We ran DFT-r2SCAN on a lanthanum substitutional on zirconium next to a strontium substitutional on hafnium in ordered Hf0.5Zr0.5O2 (Pc) (polar orthorhombic phase, Hf and Zr in alternate (001) planes, charge -1, atom: Sr with 7 O at 2.31 to 2.50 Å, part of the defect) and found that its ground-state Bader charge of Sr is 1.58 e.
We ran rev-vdW-DF2 on individual Sr atom on a free-standing 1H-TaS2 monolayer in which O occupies one S site of the upper S plane (adsorption minimum, atom coming from beneath the sheet) and found that its Bader charge on the Sr atom is 1.51 e, its Hirshfeld magnetic moment of Sr is 0.00 μ_B, its net spin moment is 0.0 μ_B and its shortest Sr–S interatomic distance is 2.71 angstrom.